Calculated properties

## Mo-Fe compound MoFe2 (Fd-3m, No. 227)
r²SCAN results
ρ_calc: 8.85 g/cm³
cohesive energy per atom: 4.84 eV per atom
density of states at the Fermi level: 1.004 per eV per atom

## BeCN2 (Pna21)
the RPA on formation and cohesion (on r²SCAN's orbitals) results
RPA formation energy: -0.45 eV per atom
cohesive energy E_coh from ACFDT-RPA: 5.41 eV per atom

## Sr2PtPI (R3m, No. 160)
r²SCAN+rVV10 results
bulk modulus B0: 47 GPa

## Fe3GeH(110) surface (Pm-3m, No. 221)
r²SCAN results
electron work function: 4.45 eV